{"formula": "TlAlTiO4", "sg": "Imm2, #44", "xc": "r²SCAN", "formation energy per atom [eV atom⁻¹]": -2.7}
{"formula": "Cs3Dy2YS6", "sg": "C2/m, #12", "xc": "r²SCAN+rVV10", "formation energy per atom [eV atom⁻¹]": -2.2}
{"formula": "Tl2Mn3Br8", "sg": "C2/m", "xc": "r²SCAN+U+rVV10", "formation energy per atom [eV atom⁻¹]": -1.1}
{"formula": "Rb2MgGeBr6", "sg": "Fm-3m, #225", "xc": "r²SCAN+rVV10", "formation energy per atom [eV atom⁻¹]": -1.5}